Crystal	Space group	Case	Theory	Result
cubic Au-Cu-In compound AuCu$_{4}$In	#216	Pb at the In position, 1 in 4	DFT-r2SCAN	length of lattice vector a 6.992 Å; average of the 16 shortest interatomic distances from the doping site 2.972 Å; change in cell volume per atom 1.341 %
tetragonal Ca$_{4}$Sb$_{2}$N	#139	-	DFT-r2SCAN	length of lattice vector a 4.780 Å; c-axis lattice parameter 15.99 Å; mass density 3.797 g cm⁻³; mean nearest-neighbour (NN) spacing 2.665 Å; minimum interatomic distance 2.390 Å
triclinic Y-Cu-Zn compound YCu$_{11}$Zn	#2	-	DFT-r2SCAN	length of lattice vector a 4.786 Å; b-axis lattice constant 6.374 Å; c-axis lattice parameter 6.459 Å
hexagonal La$_{3}$CuSiSe$_{7}$	#173	Br at the Se position (site 2 of 3), 1 in 14	DFT-r2SCAN	length of lattice vector a 10.78 Å; c-axis lattice parameter 6.122 Å; mean separation between the doped site and its nearest neighbour (NN) 2.491 Å; change in cell volume per atom 0.388 %
hexagonal CaScB$_{4}$ (calcium scandium boride)	#191	-	DFT-r2SCAN	length of lattice vector a 3.191 Å; c-axis lattice parameter 7.541 Å
A15 Ta3Au	Pm-3n	In substituting for Au, 1 in 8	DFT-r2SCAN	length of lattice vector a 5.220 Å; average of the 12 shortest interatomic distances from the doping site 2.909 Å; change in cell volume per atom 0.589 %
trigonal HfTa$_{5}$N$_{6}$ (hafnium tantalum nitride)	#164	Sn at the Hf position, 1 in 4	DFT-r2SCAN	length of lattice vector a 2.938 Å; c-axis lattice parameter 17.80 Å; average of the 6 shortest interatomic distances from the doping site 2.513 Å; change in cell volume per atom 1.471 %
tetragonal Ca-Sc-Au compound CaScAu$_{4}$	#123	-	DFT-r2SCAN	length of lattice vector a 3.625 Å; c-axis lattice parameter 8.987 Å
Ca2ScRh7P3	I-4m2	Ti substituting for Ca, 1 in 4	DFT-r2SCAN	length of lattice vector a 3.978 Å; c-axis lattice parameter 25.98 Å; average of the 15 shortest interatomic distances from the doping site 3.001 Å; change in cell volume per atom -1.978 %
Ca7Mg2SN5	P1	middle pair	DFT-HSE06	length of lattice vector a 7.392 Å; b-axis lattice constant 8.489 Å; c-axis lattice parameter 9.496 Å; closest separation of the S atom pair 4.155 Å
Hf4Ti4C5	R3m	P substituting for C (site 3 of 3), 1 in 10	DFT-r2SCAN	length of lattice vector a 6.390 Å; c-axis lattice parameter 15.96 Å; average of the 6 shortest interatomic distances from the doping site 2.448 Å; change in cell volume per atom 4.345 %
rhombohedral Ba$_{2}$TlNbO$_{6}$ (barium thallium niobium oxide)	#148	Na at the Ba position, 1 in 8	DFT-r2SCAN	length of lattice vector a 5.957 Å; c-axis lattice parameter 14.49 Å; average of the 12 shortest interatomic distances from the doping site 3.019 Å; change in cell volume per atom -0.796 %